DFT results

HISS gives an O vacancy with added NH near the interface of amorphous Al2O3 on ZnO(11-20) (distance from interface 1 into the amorphous Al₂O₃: 0.5 Å) (remark: one site in one model; a lower structure may be missing; its depth differs with its charge; not checked against measurements) an Eb (positive if bound) relative to an isolated NH radical at fixed charge +2 of 1.50 eV, a ΔEb (positive if bound) relative to a free NH radical for EF = E_VBM(ZnO) of 1.50 eV and an Eb relative to an isolated NH radical (positive if bound), EF at midgap of ZnO of 1.50 eV. HSE06 gives an O vacancy with added NH near the interface of Al2O3 on Al0.25Ga0.75N(0001) (0.8 Å into the amorphous Al2O3 from interface 1, the Ga face, (0001), of Al0.25Ga0.75N against Al2O3) (remark: one site in one model; not checked against measurements) an Eb (positive if bound) relative to an isolated NH radical at fixed charge +1 of 3.80 eV, an Eb (positive if bound) relative to an isolated NH radical at fixed charge 0 of 5.85 eV and a NH binding energy (positive = bound), free-radical reference, Fermi level at the bottom of the Al₀.₂₅Ga₀.₇₅N conduction band of 5.85 eV.